{"formula": "orthorhombic Ac2GaN3(112) slab", "sg": "Cmcm", "xc": "r2SCAN+rVV10", "remark": "about 1.4 eV more on a face of like energy; the crystal distorts in a learned potential", "semi-local DFT electron affinity (EA) [eV]": 1.49, "ionization potential (semilocal DFT) [eV]": 2.99}